crystal	symmetry	case	theory	remark	result
SnPtS₂Se₂	No. 12	2D sheet, 2 layers	PBE+D3(BJ)	-	cleavage energy E_cl 0.46 J/m²
LiBiI4	Imma	(110) surface, 12.5 Å film	PBE+D3(BJ)	-	ionisation energy 6.23 eV
In₂TeSe	No. 160	2D sheet, 1 layer	PBE+D4	-	calculated bandgap energy 1.16 eV
ZnCdGa₄O₈	No. 216	-	LDA (VWN)	doubtful: it includes the strain energy of another functional's geometry	excess enthalpy over a mechanical mixture of Fd3̄m CdGa₂O₄ and Fd3̄m ZnGa₂O₄ 14.74 meV per atom
MoVSeTe₃	No. 156	Mo_Te (q = 0) center (site 3 of 3), 24-atom cell	rev-vdW-DF2	-	average outward displacement of the defect's nearest neighbors -0.175 angstrom; maximum host-atom displacement 0.179 angstrom
SiSn	No. 186	-	GFN1-xTB (tight binding)	-	average volume per atom 27.5 Å³ per atom
Pb6S3Se2Te	C2/m	(100) surface, 12.8 Å film	PBEsol	-	E_surf 0.37 J/m²
HfZrN₂	No. 164	Nᵢ (q = 0) center, 32-atom cell	PBE	-	density of electronic states g(E) within roughly 0.4 eV on either side of the Fermi level 0.249 states/eV per atom